DFT results

Calculations on copper chromium disulfide (CuCrS2) in R-3m with DFT-PBEsol yield a ΔH_f of -0.47 eV per atom.
Calculations on Ag3Au5 in I4/mmm (+2% biaxial strain in the (110) plane) with EAM (force field) yield an atomic volume of 16.9 Å³ per atom.
Calculations on IrFe2Pt intermetallic in P4/mmm with DFT-PBEsol yield a near-Fermi-level density of states (DOS, window half-width ≈ 0.4 eV) of 0.870 states/eV per atom and a maximum site-projected spin moment of 2.697 μ_B. In experiments on FePt0.5Ir0.5 (alloy), the ordered moment is 3 μB (powder, for Fe, neutron diffraction).
With AM05, we obtain for a 2D form of W2ReS6 (tungsten rhenium sulfide) a work function φ of 3.92 eV.
Calculations on AgCuAl2S4 in I-4 with DFT-PBEsol yield an effective mass of electrons of 0.20 m_0.
With DFT-PBEsol, we obtain for chalcopyrite lithium indium telluride in I-42d a ΔH_f of -0.58 eV per atom.
With hybrid DFT (HSE06), we obtain for CuC5N3H4S in P21 (+1% isotropic strain within the (001) plane) a theoretical smallest valence-to-conduction band gap at the same k-point of 2.538 eV.
Calculations on ordered Mg0.25Zn0.75O in P-4m2 (+4.5% [110] uniaxial strain) with DFT-PBEsol yield an atomic volume of 11.9 Å³ per atom.